Simulation summary

Q: What does PET-OMat-S (machine-learned potential) give for In2Al4NP5 (space group Cm)?
A: The volume is 20.6 Å³ per atom.

Task: estimate the AM05+U result for Li3NbS4 (space group P-43m).
Answer: calculated band gap 2.79 eV